r²SCAN+rVV10 predicts that the reaction SiH3* → SiH2* + H* (further dissociation; following SiH3(NiPr2) → SiH3* + NiPr2*; the grafted Si is bonded to one O of the surface) on bare anatase TiO2(101) (1.16 nm² cell) has a ΔE_ZPE of activation of -0.04 eV and a zero-point energy correction to the reaction energy of -0.03 eV.
r²SCAN+rVV10 predicts that the reaction Zn-O-H* + Ti(OMe)4 → Zn-O-Ti(OMe)3* + MeOH (next cycle's ligand exchange; following O-H* + ZnMe2 → O-ZnMe* + CH4 and then O-ZnMe* + H2O → O-Zn(OH)* + CH4; the grafted Zn is bonded to one O and one OH of the surface) on OH-terminated α-cristobalite SiO2(101) with 4.9 OH nm⁻² as single silanols (1.63 nm² supercell) has a ΔZPE‡ relative to the adsorbed pre-reaction complex of -0.11 eV, a ZPE contribution to the barrier height measured from the separated reactants of -0.07 eV, a ΔZPE of adsorption prior to reaction of 0.04 eV and a zero-point energy correction to the reaction energy (separated reactants to separated products) of -0.01 eV.
r²SCAN+rVV10 gives the reaction O-H* + TiCl4 → O-TiCl3* + HCl (first ligand exchange) on hexagonal La2O3(0001) hydroxylated to 10.0 OH/nm² (1.20 nm² surface cell) (remark: other bonds change too; the saddle covers only part of the step) a ΔE_ZPE of the intrinsic activation barrier (adsorbed state → TS) of 0.02 eV.
r²SCAN+rVV10 predicts that the reaction H2O(g) + Cl* → OH* + HCl(g) (exchange with a surface group; the molecule's H atom bonds to the surface group's Cl atom, and the rest of the molecule stays on the surface) at a surface Al atom on otherwise clean AlN(10-10) surface (neighbouring N site occupied by H, cell area 1.23 nm²) (remark: the saddle may be that of another motion) has a ΔE_ZPE of the intrinsic activation barrier (adsorbed state → TS) of -0.02 eV and a zero-point vibrational energy (ZPVE) correction to the TS energy, relative to the separated reactants of -0.02 eV.
r²SCAN+rVV10 gives the etch step (*N)2SnF2 + HF(g) → (*N)SnF3···*NH (HF adding across the Sn-N back bond; once the site has reacted with 1 HF; Sn in place of the reacting Si atom; the site also has a dative bond to *NH2) on (0001)-oriented β-Si3N4 covered by NH2 and NH species at respective areal densities of 6.0 and 6.0 per nm² (1.50 nm² surface cell) a vibrational zero-point correction to ΔE‡ with respect to the pre-reaction adsorption complex of -0.03 eV, a zero-point vibrational energy (ZPVE) contribution to the transition state energy relative to isolated reactants of 0.01 eV, a zero-point vibrational energy (ZPVE) correction to the pre-reaction adsorption energy of 0.04 eV and a ΔZPE of reaction, from isolated reactants to product of 0.13 eV.
r²SCAN+rVV10 gives the reaction Ga(CH3)3(g) + H* → Ga(CH3)2* + CH4(g) (exchange with a surface group; the two bonds swap partners) at a surface Si atom on H-covered Si(111) (1.15 nm² cell) a ΔE_ZPE of the intrinsic activation barrier (adsorbed state → TS) of 0.00 eV, a zero-point vibrational energy (ZPVE) correction to the TS energy, relative to the separated reactants of 0.03 eV, a zero-point vibrational energy (ZPVE) correction to the adsorption energy of the reactant before it reacts of 0.03 eV and a zero-point energy correction to the reaction energy from the separated reactants to the separated products of 0.08 eV.
r²SCAN+rVV10 gives the reaction HfCl4 → HfCl3* + Cl* (dissociative adsorption) on bare monoclinic WO3(001) (1.08 nm² surface cell) (remark: the saddle may be that of another motion) a ΔE_ZPE of the intrinsic activation barrier (adsorbed state → TS) of 0.00 eV and a zero-point vibrational energy (ZPVE) correction to the TS energy, relative to the separated reactants of 0.03 eV.
r²SCAN+rVV10 predicts that the ligand transfer F* + Hhfac → hfac* + HF, which hands hfac to a top Al atom (originally bonded to 5 F) on α-AlF3(11-20) (1.39 nm² surface cell) has a change in zero-point energy from the adsorbed state to the transition state of -0.06 eV, a ZPE correction to ETS (referenced to separated reactants) of -0.05 eV, a ΔZPE_ads (before reaction) of 0.01 eV and a zero-point energy correction to the reaction energy, from separated reactants to separated products of -0.09 eV.
r²SCAN+rVV10 predicts that the reaction NMe2* + H* → HNMe2 (ligand's removal by adsorbed hydrogen; following HNMe2 → NMe2* + H*) on clean (111) surface of Cu (0.88 nm² surface cell) has a ΔZPE of the activation barrier, relative to the path's initial state of -0.07 eV and a change in zero-point energy on reaction to the separated products of 0.14 eV.
r²SCAN+rVV10 predicts that the reaction PH3(g) → PH2* + H* (dissociative adsorption; PH2 goes to the Ga atom and H to the As atom) at two bonded surface atoms (bare Ga and bare As) on clean (110) surface of GaAs strained in-plane by −1.5% (1.31 nm² surface cell) has a ΔE_ZPE of the intrinsic activation barrier (adsorbed state → TS) of -0.12 eV, a zero-point vibrational energy (ZPVE) correction to the TS energy, relative to the separated reactants of -0.04 eV, a zero-point vibrational energy (ZPVE) correction to the adsorption energy of the reactant before it reacts of 0.08 eV and a ΔZPE of reaction (separated reactants → product) of 0.03 eV.
r²SCAN+rVV10 predicts that the reaction SH* → S* + H* (decomposition of an adsorbed fragment; the group's H moves to a surface P atom that is three or more bonds from its site, and its S atom bonds to a surface Ga atom that is two bonds from its site) at two bonded surface atoms (Ga-SH and P-H) on otherwise clean GaP(110) (1.25 nm² cell) has a zero-point correction to the activation barrier (from the start of the path) of -0.05 eV and a zero-point correction to the reaction energy of 0.00 eV.
r²SCAN+rVV10 predicts that the reaction OH* + MeOH → OMe* + H2O (surface group's replacement) on OH-terminated β-Ga2O3(010) with 5.8 terminal OH/nm² plus 5.8 bridging OH/nm² (1.37 nm² surface cell) has a ΔE_ZPE of the intrinsic activation barrier (adsorbed state → TS) of -0.11 eV, a zero-point vibrational energy (ZPVE) correction to the TS energy, relative to the separated reactants of -0.03 eV, a zero-point vibrational energy (ZPVE) correction to the adsorption energy of the reactant before it reacts of 0.08 eV and a zero-point energy correction to the reaction energy from the separated reactants to the separated products of -0.05 eV.
r²SCAN+rVV10 predicts that the reaction O-H* + GeF4 → O-GeF3* + HF (first ligand exchange) on hydroxylated monoclinic HfO2(-111) surface bearing 2.3 terminal OH and 2.3 bridging OH per nm² (1.31 nm² supercell) (remark: other bonds change too) has a ΔZPE‡ relative to the adsorbed pre-reaction complex of -0.03 eV and a ΔZPE of adsorption prior to reaction of 0.06 eV.
r²SCAN+rVV10 predicts that the etch step CCl4(g) → CCl3 (near the surface, with no covalent bond to it) + Cl (on 2 Zr), where the CCl3 is held as a cation (CCl4 breaking its C-Cl bond) on bare monoclinic ZrO2(001) (1.07 nm² cell) (remark: the saddle may be that of another motion; the surface is metastable, as it has a lower form) has a change in zero-point energy from the adsorbed state to the transition state of 0.00 eV and a ZPE correction to ETS (referenced to separated reactants) of 0.01 eV.
r²SCAN+rVV10 gives the etch step (*Ge)2GeCl2 → the surface without it + GeCl2(g) (GeCl2 leaving; once the site has reacted with 1 HCl) on Ge(100)-(2×1):H with one H per dimer atom (1.28 nm² surface cell) (remark: the saddle may be that of another motion) a ZPVE correction to the barrier height of -0.07 eV.
r²SCAN+rVV10 gives the reaction Ga(CH3)2* → GaCH3* + CH3* (decomposition of an adsorbed fragment; the group's CH3 moves to a surface Al atom that is three or more bonds from its site, and its Ga atom bonds to a surface As atom that is two bonds from its site) at two bonded surface atoms (Al-CH3 and As-Ga(CH3)2) on otherwise clean AlAs(110) surface (1.36 nm² surface cell) a ΔE_ZPE of activation of -0.02 eV and a zero-point energy correction to the reaction energy of -0.01 eV.
r²SCAN+rVV10 predicts that the etch step (*Si)GeCl3 → *SiCl + GeCl2(g) (GeCl2 leaving; once the site has reacted with 2 Cl2) on Cl/Si0.5Ge0.5(100)-(2×1) at a coverage of one Cl on each dimer atom (at the Ge that starts bonded to Cl at 2.18, Cl at 2.18, Cl at 2.20, Cl at 2.77 and Si at 2.53 Å, whose 2.18 Å bond breaks, whose 2.53 Å bond breaks, 1.22 nm² cell) (remark: includes the strain of a crowded layer; one random arrangement of the alloy) has a ZPVE correction to the barrier height of -0.02 eV.
r²SCAN+rVV10 gives the etch step COF2(g) → COF (on 1 As) + F (on 1 In) (COF2 breaking its C-F bond) on InAs (110) surface, no adsorbates (1.57 nm² surface cell) (remark: the saddle covers only a later part of the step) a change in zero-point energy from the adsorbed state to the transition state of -0.03 eV and a ZPE correction to ETS (referenced to separated reactants) of -0.01 eV.
r²SCAN+rVV10 predicts that the reaction N2H4(g) + CH3* → N2H3* + CH4(g) (exchange with a surface group; the molecule's H atom bonds to the surface group's C atom, and the rest of the molecule stays on the surface) at a surface Ga atom on otherwise clean GaN(10-10) surface (neighbouring N site occupied by H, cell area 1.32 nm²) has a ΔE_ZPE of the intrinsic activation barrier (adsorbed state → TS) of -0.13 eV, a zero-point vibrational energy (ZPVE) correction to the TS energy, relative to the separated reactants of -0.06 eV, a zero-point vibrational energy (ZPVE) correction to the adsorption energy of the reactant before it reacts of 0.07 eV and a zero-point energy correction to the reaction energy from the separated reactants to the separated products of -0.01 eV.
r²SCAN+rVV10 gives the reaction TaCl5 → TaCl4* + Cl* (dissociative adsorption) on bare TiN(100) facet (1.16 nm² surface cell) a ΔE_ZPE of the intrinsic activation barrier (adsorbed state → TS) of -0.01 eV, a zero-point vibrational energy (ZPVE) correction to the TS energy, relative to the separated reactants of 0.04 eV, a zero-point vibrational energy (ZPVE) correction to the adsorption energy of the reactant before it reacts of 0.05 eV and a ΔZPE of reaction (separated reactants → product) of 0.04 eV.
r²SCAN+rVV10 predicts that the etch step CF4(g) → CF3 (on 2 Zr) + F (on 1 Zr) (CF4 breaking its C-F bond) on bare ZrN(100) (1.36 nm² cell) (remark: its electronic state is in doubt) has a change in zero-point energy from the adsorbed state to the transition state of -0.09 eV, a ZPE correction to ETS (referenced to separated reactants) of -0.07 eV, a ΔZPE_ads (before reaction) of 0.02 eV and a ΔZPE of reaction (separated reactants → product) of -0.10 eV.
r²SCAN+rVV10 gives the ligand transfer F* + SOCl2 → Cl* + SOFCl, which hands Cl to a top Sc atom (originally bonded to 5 F) on ScF3(100) at its fivefold site (1.62 nm² cell) a change in zero-point energy from the adsorbed state to the transition state of -0.02 eV, a ZPE correction to ETS (referenced to separated reactants) of 0.01 eV, a ΔZPE_ads (before reaction) of 0.03 eV and a zero-point energy correction to the reaction energy, from separated reactants to separated products of 0.01 eV.
r²SCAN+rVV10 predicts that the ligand transfer F* + AlCl(CH3)2 → CH3* + AlFCl(CH3), which hands CH3 to a top Hf atom (originally bonded to 6 F; already with 2 CH3 in place of as many F) on HfF4(100) slab (1.52 nm² surface cell) has a change in zero-point energy from the adsorbed state to the transition state of 0.00 eV, a ZPE correction to ETS (referenced to separated reactants) of 0.06 eV and a ΔZPE_ads (before reaction) of 0.06 eV.
r²SCAN+rVV10 gives the ligand transfer F* + Ga(CH3)3 → CH3* + GaF(CH3)2, which hands CH3 to a top Zr atom (originally bonded to 6 F) on (-111) surface of β-ZrF4 (1.80 nm² surface cell) a change in zero-point energy from the adsorbed state to the transition state of 0.02 eV, a ZPE correction to ETS (referenced to separated reactants) of 0.06 eV, a ΔZPE_ads (before reaction) of 0.04 eV and a zero-point energy correction to the reaction energy, from separated reactants to separated products of -0.02 eV.